O5 Ti2 Y1 in Pmmn, (0 1 0) slab, top layer O, then Ti | r2SCAN | calculated gap at face: 0.10 eV
LuYO3 in C2, (110) surface, ending in YO3 over Lu3O3, from the bulk band edges | HSE06 | electron affinity: 0.43 eV
Ba2 Mo1 O6 Ta1 in Fm-3m, (1 0 0) slab, top layer TaMoO4, then Ba2O2 and, on the other side, top layer Ba2O2, then TaMoO4 | r2SCAN+U | mean surface energy: 1.30 J/m² | filled surface states above valence top: 0.32 eV | mean tensile surface stress averaged over directions: 1.9 N/m
Ba1 Ga1 Pt1 in P213, (1 0 0) slab, top layer BaGa, then Pt | r2SCAN | surface energy: 0.85 J/m²
rutile SnO2 in P42/mnm, fluorine–fluorine defect pair (F_O–F_O) | HSE06 | binding energy (positive if they attract) (Fermi level at the valence band's top): -0.24 eV | binding energy (positive if they attract) (Fermi level at mid-gap): -0.24 eV | binding energy (positive if they attract) (Fermi level at the conduction band's bottom): -0.24 eV | binding energy (positive if they attract) (between neutral defects): -0.24 eV
Mg1 Se3 Zn2 in Cc, iron incorporated on the magnesium sublattice (Fe_Mg), at the allowed chemical potentials that minimize its formation energy | r2SCAN with HSE06 band edges | formation energy with Fermi level in mid gap: 0.33 eV
ordered In0.125Al0.875N in Cm, carbon incorporated on the nitrogen sublattice (C_N), 2a site at (0.28, 0, 0.67) | r2SCAN with HSE06 band edges | emission width at 300 K (electron capture at charge 0): 0.60 eV
Sc0.1In0.9NbO4 in P2/c, random alloy | HSE06 | gaps to the conduction edge at other points (zone-boundary point k = (0, 0.5, 0)): 4.89 eV | gaps to the conduction edge at other points (near k = (0.04, 0.5, −0.13)): 4.90 eV | gaps to the conduction edge at other points (near k = (0.23, 0, −0.4)): 4.94 eV | gaps to the conduction edge at other points (near k = (0.07, 0, −0.35)): 5.00 eV | gaps to the conduction edge at other points (near k = (0, 0.5, 0.33)): 5.01 eV | gaps to the conduction edge at other points (Γ): 5.08 eV
covellite CuS in P63/mmc, (10-11) slab, top layer CuS, then Cu | r2SCAN | work function: 5.63 eV
B2 NiGa in Pm-3m, neutral Ni vacancy, Ni-rich | r2SCAN | unrelaxed formation energy: 0.43 eV | change of net moment: 0.0 μB
NaCrP2Se6 in C2 | r2SCAN+rVV10 | exfoliation energy: 15.2 meV/Å² | exfoliation energy: 54 meV/atom | layer ionisation energy: 6.04 eV | layer electron affinity: 4.68 eV | layer net moment: 3 μB per formula unit
As1 Rh1 Sb1 in P21/c, vacant rhodium site (Vac_Rh) | HSE06 (remark: further charges may be stable) | transition level above valence band (0/-1): 0.36 eV | transition level below conduction band (0/-1): 0.23 eV